cubic RuSi (Pm3̄m, no. 221) (under uniaxial strain perpendicular to (110), in-plane lattice parameters fixed) was studied in r2SCAN (remark: not checked against measurements; approximate; only a few wavevectors were tested), where its σ_true at first loss of stability (by phonon softening) equals 22.7 GPa and its relative elongation ΔL/L0 at the first loss of stability equals 7.1 %.

orthorhombic NiSi (Pnma, no. 62) (MnP structure with b < a < c, strained uniaxially along the (001) normal, no lateral cell relaxation) was studied in r2SCAN (remark: not checked against measurements; approximate; only a few wavevectors were tested), where its Cauchy stress at the first lattice instability (elastic type) equals 19.3 GPa and its relative elongation ΔL/L0 at the first loss of stability equals 11.3 %.